Computed values

compound & system & method & remark & result \\
\hline
slab model of the monoclinic ZrO2 (111) surface (P21/c, free-standing, 5 cation layers) & 1 O replaced by 2 Cl apiece on each surface per 49 Å² cell & r²SCAN+rVV10 & not checked against measurements; the k-mesh can miss a band edge & electron affinity (from the bulk band edge, face with the higher vacuum level) 4.43 eV; electron affinity (from the bulk band edge, face with the lower vacuum level) 4.06 eV \\
slab model of the monoclinic HfO2 (-111) surface (P21/c, free-standing, 10 cation layers) & zero adsorbate coverage & one-shot HSE06 on r²SCAN+rVV10 orbitals and geometries & not checked against measurements; the k-mesh can miss a band edge & electron affinity (from the bulk band edge, mean of both faces) 2.28 eV \\
vacuum-separated Hf0.5Zr0.5O2 (100) slab containing 6 cation planes and constructed from the non-centrosymmetric orthorhombic structure (space group Pca2_1) & c as the polar axis, Hf and Zr alternating plane by plane, 1 O removed from each face of the 26 Å² slab cell with 2 F added for each one & r²SCAN+rVV10 & not checked against measurements; the k-mesh can miss a band edge & electron affinity (from the bulk band edge, polarization's positive face) 3.63 eV; electron affinity (from the bulk band edge, polarization's negative face) 3.83 eV \\